Computed values

[r2SCAN meta-GGA] hexagonal ThCoAsH2 (P63/mmc): volume = 12 Å³/atom
[DFT (PBEsol)] cubic CaLaMg2 (Fm-3m): phonon-limited resistivity at 300 K along the best direction = 39.16 μΩ cm, ratio of the highest to the lowest resistivity by direction = 1.00, phonon-limited resistivity at 77 K by Ziman's formula = 7.17 μΩ cm, rise of the phonon-limited resistivity with temperature at 300 K = 0.35 % per K, Drude lifetime of the electrons at 300 K = 9.7 fs, plasma energy in PBEsol = 3.58 eV
[r2SCAN+rVV10] tetragonal TiTcOsSb (P4/nmm): formation energy = -0.4 eV/atom
[r2SCAN meta-GGA] Ra2IrH4 (Immm): density = 7.35 g/cm³, energy above competing phases = 86 meV/atom, cohesive energy = 3.26 eV/atom, states at Fermi level = 0.22 per eV per atom
[r2SCAN meta-GGA] orthorhombic TaPdAu (Pnma): density = 16.50 g/cm³, energy above competing phases = -13 meV/atom, cohesive energy = 5.48 eV/atom, states at Fermi level = 0.45 per eV per atom
[DFT-LDA] tetragonal KAlSiS4 (I-4): density = 2.28 g/cm³
[r2SCAN meta-GGA] triclinic Hg2GeF6 (P-1): volume = 17 Å³/atom
[DFT (PBEsol)] hexagonal Ta3GaB4 (P-6m2): resistivity at 300 K of a square wire 8 nm wide = 16.2 μΩ cm
[HSE06 hybrid DFT] rhombohedral Sr2GaSbO6 (R3): formation energy = -2.2 eV/atom
[r2SCAN+rVV10] monoclinic Sb2BrClF4 (Pm): volume = 22 Å³/atom
[r2SCAN+rVV10 with independent particles and HSE06's gap, at long wavelengths] monoclinic Zn2B2O5 (Cm), gap: HSE06, wavelength: 589, thickness: 500: long-wave refractive index by independent particles = 1.67, long-wave birefringence by independent particles = 0.078
[DFT (PBEsol)] LiCaAl2 (R-3m): logarithmic mean energy of the phonons that couple = 21.3 meV, London penetration depth without defects = 51 nm, coherence length without defects = 1688 nm, product of λ and the phonons' mean square energy = 246 meV²
[the learned potential PET-MAD, at its own relaxed structure and not DFT's] hexagonal ordered Mg0.5Zn0.5Ir3 (P-6m2): volume in a learned potential, at its own relaxed structure = 14.30 Å³ per atom, formation energy in a learned potential, at its own relaxed structures = -0.084 eV per atom, energy above rivals in a learned potential, at its own relaxed structures = 108 meV per atom
[r2SCAN+D3] monoclinic XeCl2 (P2/c): highest vibration at Γ, without the longitudinal shift = 496 cm⁻¹, frequency of the strongest Raman line = 495 cm⁻¹, scattering efficiency of the strongest Raman line above 50 cm⁻¹ = 2932.6 10⁻⁹ per cm and steradian, share of the strongest Raman line in the area of all above 50 cm⁻¹, longitudinal ones aside = 57 %, scattering efficiency of all the Raman lines above 50 cm⁻¹, longitudinal ones aside = 5120.9 10⁻⁹ per cm and steradian
[r2SCAN meta-GGA] rhombohedral Be3Al3C3N (R3m), temperature: 300: share of the heat-carrying phonons' scattering that is by four-phonon collisions at 300 K by the Boltzmann equation in r2SCAN = 3 %, free path beyond which half of the heat is carried at 300 K by the Boltzmann equation in r2SCAN = 63.3 nm
[r2SCAN, averaged at 300 K] monoclinic SrLaFe2N3 (C2): mean hole mass = 1.60 mₑ
[r2SCAN meta-GGA] tetragonal HfH (P42/mmc): plasma energy in r2SCAN = 4.17 eV, resistivity at 300 K of a square wire 8 nm wide in r2SCAN = 19.1 μΩ cm, phonon-limited resistivity at 77 K by Ziman's formula in r2SCAN = 4.19 μΩ cm, rise of the phonon-limited resistivity with temperature at 300 K in r2SCAN = 0.35 % per K, Drude lifetime of the electrons at 300 K in r2SCAN = 12.7 fs, ratio of the highest to the lowest resistivity by direction = 2.72
[r2SCAN meta-GGA] Ca3Sc2Ti3O12 (P1): static dielectric constant = 57
[r2SCAN meta-GGA] MgIr4Al3 (Im-3m): density = 13.34 g/cm³, energy above competing phases = -1 meV/atom, cohesive energy = 6.07 eV/atom, states at Fermi level = 0.13 per eV per atom
[DD-r2SCANH with spin-orbit coupling] rhombohedral Cu3NbTeSe3 (R3m): excess of the least direct gap over the band gap by DD-r2SCANH = 0.62 eV
[r2SCAN meta-GGA] orthorhombic LiAsO2 (Iba2) (remark: without LO-TO splitting): highest zone-center phonon frequency = 843 cm-1
[phonons at Γ and the response to a field (r2SCAN+rVV10)] NaCl-type AgI, temperature: 300, carriers: holes, doping: 19: static permittivity, as AMSET was given it = 15.2, polar phonon's effective energy = 13 meV
[HSE06 hybrid DFT] monoclinic TlI3 (C2/m): calculated band gap = 1.7 eV
[r2SCAN meta-GGA] orthorhombic BaTaO2N (Pmc21): volume = 14 Å³/atom